wurtzite AlN (space group P63mc), Si on N's site, charge 0, spin 1/2, about C1 symmetry, nucleus: Al with 3 N at 1.88 to 1.89 Å and 1 Si at 2.25 Å, 2.25 Å from the atom with the most spin
functional: r2SCAN on HSE06 geometries
²⁷Al quadrupolar coupling constant: 1.67 MHz
atomic spin population (Voronoi partitioning): 0.001 electrons

α-Al2O3 (space group R-3c), substitutional carbon impurity at the aluminum site, charge +2, spin 1/2, about C1 symmetry, nucleus: Al with 5 O at 1.80 to 1.93 Å, 1.88 Å from the atom with the most spin
functional: HSE06
²⁷Al quadrupolar coupling constant: 5.63 MHz
quadrupole asymmetry parameter: 0.83
atomic spin population (Voronoi partitioning): -0.004 electrons
l = 0 projected spin population in the atom's PAW sphere: -0.002 electrons
p-orbital spin population in the atom's PAW sphere: -0.004 electrons